Computed values

## decomposition of surface-bound RuCl4 to surface-bound RuCl3 and Cl on Ru(0001) with 13.8 coadsorbed Al atoms per nm², 1.02 nm² cell
r²SCAN+rVV10//rev-vdW-DF2 results
remark: the same calculation in rev-vdW-DF2 missed its lab check on clean surfaces' barriers; may be bound too weakly, as this method favours another spin; further bonds break past the saddle
transition-state energy relative to the adsorbed reactant: 0.48 eV
transition-state energy relative to the gas-phase reactant: -5.76 eV
change in apparent activation energy relative to the clean surface, both measured from the gas phase: 0.68 eV

## first transition state of Ga-O bond breaking in the aqueous etching of Ga2O3 by HCl (modeled with the GaF2(H2O)-OGa(OH)2(H2O) cluster), 3 further explicit waters, etchant at 1 mol/L, its parts already together, a path on which the metal first binds the new group; at this point: Ga-Cl forms
B3LYP-D4/C-PCM results
imaginary frequency magnitude: 44 cm⁻¹

## theta-Al2O3, magnesium–hafnium complex (Mg_Al–Hf_Al), in its lowest form at each charge
HSE results
remark: not checked against measurements
relaxation volume ΔV_rel of the +1 charge state, Fermi energy at the valence band edge: 17.1 Å³
relaxation volume of the defect with charge +1, electron chemical potential at the CBM: 24.4 Å³

## near-interfacial O_i defect in an a-HfO2/a-InGa3Zn2O8 stack, 0.1 Å into the amorphous HfO2 from interface 2, bonded to 1 In + 2 O at charge +2, bonded to 2 Ga + 1 In + 1 Zn at charge -2
HSE results
remark: one site in one model; its depth differs with its charge
net spin moment of the cell at charge +2: 0.00 Bohr magnetons
shortest interatomic distance from the O atom to a bonded neighbor, O, charge state +2: 1.378 Å
Q(O) from IAO analysis, charge state +2: 0.01 e

## α-cristobalite SiO2(101) surface with 4.9 single silanol groups per nm², band of the O-H stretch of OH bonded to B (one mode per cell) at the reacting site before the step B-O-H* + HfCl4 → B-O-HfCl3* + HCl (earlier: BCl3 binds at O-H and loses Cl as HCl, then H2O replaces the grafted group's Cl with OH, releasing HCl (twice)), 1.6 nm² cell
r²SCAN+rVV10 results
mean internuclear distance r of the bonds taking part in the stretch: 0.962 Å
axial component of the bond's Cartesian interatomic force constant: 49.1 eV/Å²

## amorphous In-Ga-Zn-O (In:Ga:Zn = 3:2:1), In atom (bonded to 5 O; to 6 O without the defect; 2.83 Å from the defect) at interstitial H (charge -1; as a hydroxyl; nearest metals In at 2.5 Å, In at 2.6 Å, Ga at 2.6 Å, In at 2.6 Å and In at 2.8 Å)
LAK on r²SCAN geometries results
remark: such values missed their lab check, which had only other elements; a learned potential made the glass; it may ionize in a larger cell; metals trap two of the electrons, and in HSE06 such forms are almost never as stable as charge +1
¹¹⁵In quadrupolar coupling constant C_Q: -127 MHz

## AlRu (space group Pm-3m), P on Al's site near Al on Ru's site
LAK + defect scattering theory results
remark: not checked against measurements
Δρ0/c in the dilute limit: 9.49 μΩ cm per at.%

## (110)-stacked superlattice of perovskite-structured SrTiO3 and CaTiO3, 1 and 3 cation planes in turn, stress-free, space group Pcc2, pseudocubic axes a ≤ b
r²SCAN+rVV10 results
remark: this method missed its lab check; the cell is polar, so this may be a frozen ferroelectric's response; omits the quantum motion that keeps real SrTiO3 non-polar
soft-mode frequency along the a axis: 86 cm⁻¹
frequency of the b-polarised soft phonon: 86 cm⁻¹
c-axis soft-mode frequency: 91 cm⁻¹
a-axis soft-mode contribution normalized to the a-axis ionic dielectric constant: 0.17
ratio of the soft-mode dielectric strength to the ionic permittivity along b: 0.17
relative contribution of the soft mode to the lattice dielectric constant along c: 0.44

## bixbyite In2O3 (space group Ia-3), molybdenum–gallium complex (Mo_In–Ga_In), charge +2, spin 1/2, on the In site with 6 O at a mean 2.19 Å and the In site with 6 O at a mean 2.19 Å, about C1 symmetry, nucleus: Ga with 5 O at 1.89 to 2.10 Å, part of the defect, 3.51 Å from the atom with the most spin
r²SCAN on HSE06 geometries results
e²qQ/h for ⁶⁹Ga: 6.96 MHz
net unpaired spin inside the atomic Voronoi polyhedron: 0.002 electrons

## ZrCl4/4H-SiC(11-20) (bare), coverage 0.93 per nm², intact
RPBE-D3//r²SCAN+rVV10 results
remark: the same calculation in r2SCAN+rVV10 missed its lab check
binding energy to the surface (negative if bound): -2.75 eV

## Sn-doped tetragonal Hf0.5Zr0.5O2 (P42/nmc) with 6.25% of the cation sites substituted, clamped to the polar phase's (111) plane at -2% biaxial strain, in its own lowest orientation, one quasi-random Hf15Zr15Sn2O64 cell
LDA results
remark: not checked against measurements; the tetragonal cell is distorted, and is tetragonal only on average
mean electronic dielectric constant: 5.22

## monoclinic HfO2 (space group P21/c), Lu on Hf's site next to W on Hf's site, charge 0, spin 1/2, about C1 symmetry, nucleus: O with 1 W at 1.96 Å, 1 Hf at 2.04 Å and 1 Lu at 2.17 Å, 1.96 Å from the atom with the most spin
r²SCAN on HSE06 geometries results
¹⁷O nuclear quadrupole coupling e²Qq/h: -2.84 MHz
net unpaired spin inside the atomic Voronoi polyhedron: 0.028 electrons

## amorphous Al2O3 sandwiched between W(110) electrodes with 6.2 additional O atoms/nm², added O atom (bonded to 1 Al at 1.82 Å and 3 W at 2.02 to 2.36 Å; 1.3 Å outside the electrode's outer plane) at interstitial O (1.3 Å outside the electrode's outer plane) in a stack
r²SCAN ΔSCF results
remark: atoms' shifts narrowly missed their lab check; one small model of the interface; the stack has a lower, rebuilt form; the shift's zero is unsure by a few tenths of an eV
O 1s binding energy shift with respect to the average in defect-free amorphous Al2O3 at 3–5.5 Å from the metal: -0.80 eV

## β-Si3N4(0001) with 6.0 NH2 and 6.0 NH per nm², reaction N-H* + SiH2Me2 → N-SiHMe2* + H2 (first ligand exchange), 1.50 nm² cell
transition-state theory on HSE06-D3(BJ)//r²SCAN+rVV10 with a ωB97M-V cluster correction results
remark: r2SCAN+rVV10 missed its lab check on barriers
log10 of the rate constant (s⁻¹) for reaction from the adsorbed state at 300 °C: -0.9
log10 of the rate constant (s⁻¹) for reaction from the adsorbed state at 400 °C: 1.0

## SnCu3 (space group Pmmn), brittle cleavage parallel to the (011) crystallographic plane, D0a structure, axes b < c < a, cut between atomic planes 0.61 Å apart, with Cu outermost on both sides
r²SCAN results
broken-bond density: 56.9 per nm²
longitudinal elastic constant normal to the plane: 204 GPa

## InN (0001) surface, 2×2, In adatoms, otherwise adsorbate-free, reaction CH4(g) → CH3* + H* (dissociative adsorption; CH3 goes to the In rest atom and H to the In adatom) at an adatom and the nearest rest atom (bare In and bare In), 1.30 nm² cell
RPBE//r²SCAN+rVV10 results
remark: r2SCAN+rVV10 missed its lab check on barriers; its electronic state is in doubt; the path was followed in a higher electronic state
ETS relative to separated reactants: 2.04 eV
barrier for the reverse reaction: 1.74 eV